Simulation summary

Experiment gives unstrained PbO (α-PbO litharge, tetragonal, P4/nmm) a band gap of 1.92 eV.
Task: estimate the LDA result for alpha-PbO (space group P4/nmm) (+1.5% biaxial strain in the (110) plane).
Answer: computed bandgap energy 1.29 eV